{"compound": "LiMnP2O7", "space_group": "P2_1, No. 4", "method": "r2SCAN+U", "shear modulus [GPa]": 43, "modulus of elasticity in tension [GPa]": 105}
{"compound": "SiS", "space_group": "Cmcm, No. 63", "method": "r²SCAN", "total magnetic moment per atom [μB per atom]": 0.00}
{"compound": "Ba3Al3N5(100) surface", "space_group": "P-1, No. 2", "method": "r²SCAN", "E_surf [J m⁻²]": 0.64}
{"compound": "SiSe", "space_group": "Cmc21", "method": "HSE06", "smallest vertical energy difference, up to 5 eV, between the electron band and the next band near the conduction band edge in HSE06 [eV]": 1.16}
{"compound": "Ta2Au", "space_group": "Fmmm", "system": "(001) surface", "method": "r²SCAN", "work function φ [eV]": 4.04}
{"compound": "HfIrCu", "space_group": "Cmcm, No. 63", "method": "r²SCAN", "phonon contribution to the resistivity at T = 300 K along the best-conducting axis [μΩ·cm]": 20.11}
{"compound": "pseudobrookite-type Ga2TiO5", "method": "DD-RSH-CAM with spin-orbit coupling", "calculated band-gap energy [eV]": 6.19}
{"compound": "perovskite DyGaO3", "method": "r²SCAN", "mean atomic volume [Å³ per atom]": 10.9}